tetragonal SnPb$_{4}$Se$_{2}$Te$_{3}$ (I4mm, tetragonal), (100) facet, film 4.4 angstroms in thickness | DFT-HSE06 | surface energy per unit area: 0.15 J m⁻²
monoclinic Sr$_{6}$S$_{5}$Se (C2/m, monoclinic), (010) facet, film 19.1 angstroms in thickness | v2-sregTM | ionization energy: 4.18 eV
monoclinic SnCrRbSe$_{4}$ (Pm, monoclinic), neutral Vac$_{Se}$ (site 3 of 4), 28 atoms per supercell | PBEsol+DMFT | largest screened d-shell local moment in the paramagnetic phase: 3.541 Bohr magnetons | instantaneous d-shell moment (maximum over sites): 3.720 Bohr magnetons
AuCu6Sn5 (P-6m2), neutral Cu interstitial, 36-atom cell | DFT (LDA) | density of states within about 0.4 eV of the Fermi energy: 0.362 states/eV per atom
Z-phase CrNbN, Sn$_{Cr}$, 1 in every 8 substituted | DFT-r2SCAN | density of states within about 0.4 eV of the Fermi energy: 0.417 states/eV per atom
SiGe3S4 (C2) | SCAN (remark: doubtful: it includes the strain energy of another functional's geometry) | energy of mixing ΔE$_{mix}$ (reference states: SiS and GeS, both in space group Imma): 1.782 meV/atom
hexagonal MoWSe$_{3}$Te (P$\bar{6}$m2, hexagonal), neutral Te$_{W}$, 48 atoms per supercell, pure elements as reference | rVV10 (remark: doubtful) | E$_{form}$: 4.53 eV
cubic AuLaSrGe (F$\bar{4}$3m, cubic), Si$_{Ge}$, 1 in every 8 substituted | HISS | density of states within about 0.4 eV of the Fermi energy: 0.209 states/eV per atom
Pt4Cu3 (I4/mmm), Ir substituting for Pt (site 1 of 2), 1 in 20 | DFT-r2SCAN | density of states within about 0.4 eV of the Fermi energy: 0.896 states/eV per atom
chalcopyrite-type zinc silicon diphosphide, Ir$_{Si}$, 1 in every 10 substituted | TASK | calculated HOMO-LUMO gap: 0.069 eV
tetragonal InMgPt$_{4}$La$_{4}$ (P4/m, tetragonal) | DFT-PBEsol | reflectance at 589 nm: 47.81 % | refractive index at 589 nm: 2.516 | 589 nm extinction coefficient: 2.631 | refractive index at 193 nm: 1.174 | 193 nm extinction coefficient: 2.138
monoclinic MnMgF$_{4}$ (C2/c, monoclinic), (001) facet, film 5.5 angstroms in thickness | DFT-HSE06 | largest atomic spin magnetic moment: 4.435 Bohr magnetons
Pd5Ni7 (Cmmm) | DFT-HSE06 | density of states within about 0.4 eV of the Fermi energy: 0.338 states/eV per atom | spin polarization P close to the Fermi level: -28.68 % | largest atomic spin magnetic moment: 1.292 Bohr magnetons
FeB-type titanium monosilicide (Pnma, orthorhombic) | HSE12s+SOC | density of states within about 0.4 eV of the Fermi energy: 0.263 states/eV per atom
RbMnVCl6 (P312) | DFT-PBEsol | bulk modulus B$_{0}$: 19 GPa
trigonal W$_{4}$NbTa (P$\bar{3}$m1, trigonal) | r2SCAN+D3(BJ) | cell volume per atom: 16.3 Å³/atom